Simulation summary

| crystal | theory | volume [Å³ per atom] |
|---|---|---|
| anti-K2NiF4-type Ca4Bi2O | DFT-HSE06 | 26.5 |